[DFT-r2SCAN] Ti2TaPd8 (C2/m): wavelength of the reflectance dip = 480 nm, dip reflectivity R_dip = 53 %
[r²SCAN+rVV10] rhombohedral NaPmTe2 (R-3m, no. 166): effective mass of electrons = 0.44 m_0